According to bond-order (force field), Cd3Zn2Te5 [Cm] (+1.6% biaxial strain in the (100) plane, other dimensions held) has a strain-induced change in total energy of 4.804 meV per atom and an average in-plane stress (tensile positive) of 1.485 GPa.
According to MACE-MPA-0 (machine-learned potential), ZrTiSi [Pnma] has a G_Hill of 73.68 GPa, a Young's modulus (Voigt–Reuss–Hill average) of 186.9 GPa, a ν_H of 0.268, a polycrystalline longitudinal elastic wave velocity v_l of 6.636 km s⁻¹, a transverse sound velocity v_t of the polycrystalline aggregate of 3.736 km s⁻¹ and a Debye temperature Θ_D from the average sound velocity of 476.4 K.